First-principles data

When ordered VMoGe₁.₅Si₂.₅ (space group Amm2) is calculated with optB88-vdW, the density of states within about 0.4 eV of the Fermi level is 0.380 states/eV per atom.

When Ti₂Ni (space group Fd-3m) (at 3 GPa) is calculated with WC (remark: doubtful: the average over energy may be far from the value at the Fermi level itself, and can even change the other way), the density of states within about 0.4 eV of the Fermi level is 1.448 states/eV per atom.

We ran r2SCAN on CoAl₂ (space group I4/mmm) and found that its density of states within about 0.4 eV of the Fermi level is 0.523 states/eV per atom.

When In3Al3NSb5 (space group Pm) is calculated with PBEsol, the density of states within about 0.4 eV of the Fermi level is 0.203 states/eV per atom.

We ran LDA on NbW3S8 (space group Cm) (-3% uniaxial strain along [010], other dimensions held) and found that its density of states within about 0.4 eV of the Fermi level is 0.316 states/eV per atom.

We ran PBE on ZrTaW₄N₆ (space group P3m1) (+1.5% biaxial strain in the (0001) plane) and found that its density of states within about 0.4 eV of the Fermi level is 0.445 states/eV per atom.

We ran LDA on PbRu₃O₈ (space group Cmmm) and found that its density of states within about 0.4 eV of the Fermi level is 0.566 states/eV per atom.

When VO₂ (space group I4₁/amd) is calculated with PBE, the density of states within about 0.4 eV of the Fermi level is 0.632 states/eV per atom, the spin polarisation near the Fermi level is 96.14 %, the largest spin moment on one atom is 0.871 μB and the energy relative to the I4/mmm structure is 41.54 meV/atom.

We ran PBE on WTiO4 (space group Pnc2) (-0.8% uniaxial strain along [100]) and found that its density of states within about 0.4 eV of the Fermi level is 0.640 states/eV per atom, its energy relative to the unstrained cell is 0.437 meV/atom and its uniaxial stress, positive in tension is -1.905 GPa.

When ordered CrW₀.₅Mo₀.₅N₂ (space group P3m1) is calculated with r2SCAN (remark: doubtful), the density of states within about 0.4 eV of the Fermi level is 0.571 states/eV per atom.

We ran r2SCAN on WSiC₂ (space group P3m1) (-1% uniaxial strain along [11-20]) and found that its density of states within about 0.4 eV of the Fermi level is 0.312 states/eV per atom.

When GeSiCSn (space group P3m1) is calculated with PBE, the density of states within about 0.4 eV of the Fermi level is 0.172 states/eV per atom.